Calculated properties

As3Ca in P-1 | DFT (r2SCAN) | nearest neighbours (As–As): 2.43 Å | nearest neighbours (Ca–As): 3.02 Å
Ba2CaO6Te in Fm-3m | DFT (r2SCAN) | nearest neighbours (Te–O): 1.93 Å | nearest neighbours (Ca–O): 2.27 Å | nearest neighbours (Ba–O): 2.98 Å
pyroxene Ge2MnNaO6 | r²SCAN+U | nearest neighbours (Ge–O): 1.73 Å | nearest neighbours (Mn–O): 1.92 Å | nearest neighbours (Na–O): 2.34 Å
zircon-type CrEuO4 | DFT (r2SCAN) | nearest neighbours (Cr–O): 1.67 Å | nearest neighbours (Eu–O): 2.42 Å
Ga2AlVO6 in C2/c | r²SCAN+U | nearest neighbours (Ga–O): 1.82 Å | nearest neighbours (Al–O): 1.89 Å | nearest neighbours (V–O): 1.93 Å
MoNiP8 in P-31c | DFT (r2SCAN) | nearest neighbours (P–P): 2.22 Å | nearest neighbours (Ni–P): 2.30 Å | nearest neighbours (Mo–P): 2.51 Å
Ho3GaO6 in Cmc21 | DFT (r2SCAN) | nearest neighbours (Ga–O): 1.83 Å | nearest neighbours (Ho–O): 2.18 Å
O6PdTeZn in P-31c | DFT (r2SCAN) | nearest neighbours (Te–O): 1.94 Å | nearest neighbours (Pd–O): 1.99 Å | nearest neighbours (Zn–O): 2.14 Å